First-principles data

| compound | symmetry | system | method | remark | result |
|---|---|---|---|---|---|
| MgSSc3 | Cmmm | - | DFT (PBEsol) | - | volume 22.3 Å³/atom |
| Mg2Cd2S3Se | R-3m | - | SevenNet-0 (machine-learned potential) | - | shear modulus (Hill average) 26.90 GPa; Young's modulus (Hill average) 71.37 GPa; highest zone-centre vibration of the computed cell 316.7 cm⁻¹; Poisson's ratio (Hill average) 0.326; longitudinal speed of sound in a polycrystal 4.732 km/s; transverse speed of sound in a polycrystal 2.402 km/s |
| C6FeGe2P6 | P-31m | - | DFT (LDA) | - | calculated band gap 0.66 eV |
| ReFe6Ge6 | P6/mmm | - | DFT (r2SCAN) | - | density of states within about 0.4 eV of the Fermi level 0.463 states/eV per atom; spin polarisation near the Fermi level -28.67 %; largest spin moment on one atom 2.463 μB |
| N2ScZr | P4/mmm | - | DFT (LDA) | - | density of states within about 0.2 eV of the Fermi level 0.226 states/eV per atom; mean Fermi velocity 8.622 10⁵ m/s |
| Ir4Ru5 | I4/mmm | - | DFT (PBEsol) | - | volume 13.7 Å³/atom |
| AlInO8W2 | P-3m1 | - | DFT (PBEsol) | doubtful | hole mass (harmonic mean over directions) 2.901 m_e |
| GaLaPt2 | P63/mmc | - | SevenNet-0 (machine-learned potential) | - | shear modulus (Hill average) 24.61 GPa; Young's modulus (Hill average) 67.80 GPa; elastic constant C11 156.2 GPa; elastic constant C12 107.2 GPa; elastic constant C13 74.25 GPa; elastic constant C33 85.82 GPa |
| AlAs3In5Sb3 | P3m1 | same cell size and shape as Ga5AlSb3As3 | MACE-MPA-0 (machine-learned potential) | - | shear modulus (Hill average) 14.81 GPa; Young's modulus (Hill average) 42.31 GPa; elastic constant C11 128.1 GPa; elastic constant C12 87.80 GPa; elastic constant C13 79.15 GPa; elastic constant C33 131.0 GPa |
| S5Se5Sn3Ti2 | Cm | - | r²SCAN+D3(BJ) | - | hole mass (harmonic mean over directions) 0.957 m_e |
| AlCr3N2 | P63/mmc | - | MS0 | doubtful: it includes the strain energy of another functional's geometry | energy of formation -0.44 eV/atom |
| AlRhRuTi | F-43m | ε_biax = +2.4% in the (110) plane | DFT (PBEsol) | - | density of states within about 0.2 eV of the Fermi level 0.086 states/eV per atom; energy relative to the unstrained cell 19.53 meV/atom; mean in-plane stress, positive in tension 9.092 GPa |